Calculated properties

orthorhombic BiNiB3O7 (space group No. 39) was studied in r2SCAN+U, where its gap slope with pressure equals -40.3 meV/GPa, its calculated gap slope with log volume equals 6.46 eV, its calculated least direct gap slope with log volume equals 6.55 eV, its log moment slope with log volume equals 0.01 and its hydrostatic bulk modulus equals 160 GPa.
Within DFT-r2SCAN, K3Gd(BH4)6 (space group P21/c) is found to have a gap slope with pressure of -2.8 meV/GPa, a calculated gap slope with log volume of 0.04 eV, a calculated least direct gap slope with log volume of -0.04 eV, a log moment slope with log volume of 0.00 and a hydrostatic bulk modulus of 13.7 GPa.
Within r2SCAN+U, tetragonal BiFe(AsO4)2 (space group No. 119) is found to have a gap slope with pressure of -31.8 meV/GPa, a calculated gap slope with log volume of 3.88 eV, a calculated least direct gap slope with log volume of 3.88 eV, a log moment slope with log volume of 0.05 and a hydrostatic bulk modulus of 122 GPa.
Within r2SCAN+rVV10, triclinic C14H18Br2I2N2 (space group No. 2) is found to have a gap slope with pressure of -8.4 meV/GPa, a calculated gap slope with log volume of 0.07 eV, a calculated least direct gap slope with log volume of 0.12 eV and a hydrostatic bulk modulus of 8.7 GPa.
rhombohedral YMg2Cr3S8 (space group No. 166) was studied in DFT-r2SCAN, where its gap slope with pressure equals -1.3 meV/GPa, its calculated gap slope with log volume equals 0.10 eV, its calculated least direct gap slope with log volume equals 0.14 eV, its log moment slope with log volume equals 0.37 and its hydrostatic bulk modulus equals 77.7 GPa.
cubic Li3SbO3 (space group No. 217) was studied in DFT-r2SCAN, where its gap slope with pressure equals -1.3 meV/GPa, its calculated gap slope with log volume equals 0.08 eV, its calculated least direct gap slope with log volume equals -0.10 eV and its hydrostatic bulk modulus equals 59.0 GPa.
tetragonal AgCuSO4 (space group No. 82) was studied in DFT-r2SCAN, where its gap slope with pressure equals 15.3 meV/GPa, its calculated gap slope with log volume equals -0.67 eV, its calculated least direct gap slope with log volume equals -1.97 eV and its hydrostatic bulk modulus equals 43.8 GPa.
orthorhombic BaSr2RhO5 (space group No. 71) was studied in DFT-r2SCAN, where its gap slope with pressure equals -3.5 meV/GPa, its calculated gap slope with log volume equals 0.41 eV, its calculated least direct gap slope with log volume equals -0.23 eV, its log moment slope with log volume equals 0.86 and its hydrostatic bulk modulus equals 117 GPa.
orthorhombic Ba2In2O5 was studied in DFT-r2SCAN, where its gap slope with pressure equals 8.3 meV/GPa, its calculated gap slope with log volume equals -0.86 eV, its calculated least direct gap slope with log volume equals -0.86 eV and its hydrostatic bulk modulus equals 103 GPa.
Within r2SCAN+rVV10, tetragonal In2SnTe4 (space group No. 111) is found to have a gap slope with pressure of -181 meV/GPa, a calculated gap slope with log volume of 3.79 eV, a calculated least direct gap slope with log volume of 2.53 eV and a hydrostatic bulk modulus of 20.9 GPa.
Within r2SCAN+rVV10, triclinic MgIn2S4 (space group No. 2) is found to have a gap slope with pressure of 46.3 meV/GPa, a calculated gap slope with log volume of -1.78 eV and a hydrostatic bulk modulus of 38.3 GPa.
Within DFT-r2SCAN, SrSc2(SeO3)4 (space group P-1) is found to have a gap slope with pressure of 11.7 meV/GPa, a calculated gap slope with log volume of -0.49 eV, a calculated least direct gap slope with log volume of -0.44 eV and a hydrostatic bulk modulus of 42.0 GPa.